ordered Hf0.5Ti0.5Ga2 (space group I-4m2), point defect In_Ga (next to 6 Ga, 2 Hf and 4 Ti), substitution level 1/16
functional: DFT-PBEsol
unit-cell parameter a: 3.976 angstrom
c-axis length: 24.79 angstrom
mean distance between the dopant and its 12 nearest neighbours: 2.875 angstrom
change in average atomic volume: 1.814 %

wurtzite CdS (space group P6_3mc)
functional: DFT-PBEsol
unit-cell parameter a: 4.133 angstrom
c-axis length: 6.725 angstrom
experiment: a = 5.83 Å

strontium tin oxide (SrSnO2) (space group P2_1/m)
functional: DFT-PBEsol
unit-cell parameter a: 5.451 angstrom
lattice constant b: 4.314 angstrom
c-axis length: 7.289 angstrom
mass density: 4.875 g/cm3
nearest-neighbor distance averaged over all atoms: 2.148 angstrom
β (conventional cell): 108.7 degrees

BiGe2SbTe5 (space group Cm)
functional: DFT-PBE
unit-cell parameter a: 13.77 angstrom
lattice constant b: 6.168 angstrom
c-axis length: 9.716 angstrom
mass density: 6.218 g/cm3
nearest-neighbor distance averaged over all atoms: 2.873 angstrom
β (conventional cell): 133.9 degrees